Simulation summary

[DFT-PBEsol] chalcopyrite InGaSb2: calculated gap between filled and empty levels = 0.042 eV
[ωB97X] orthorhombic Rb2Cu2HfTe4 [C222, #21], Sb atom occupying a Te lattice site, sublattice concentration 1/16: calculated gap between filled and empty levels = 5.045 eV, net spin moment of the cell = 1 μB, largest spin moment on one atom = 0.406 μB
[DFT (LDA)] TiSnPt2S8 [P2/m], Nb substituting for Pt (site 1 of 2), 1 in 4: calculated gap between filled and empty levels = 0.000 eV
[DFT (LDA)] monoclinic PbC2N2S2 [C2/c, #15], neutral interstitial N, supercell of 28 atoms: calculated gap between filled and empty levels = 0.343 eV